{"formula": "tetragonal copper mercury indium selenide (CuHg2InSe4)", "sg": "I-42m", "case": "share: 30", "xc": "HSE06 with 30% exact exchange", "E_g (HSE06, α = 30%) [eV]": 0.43}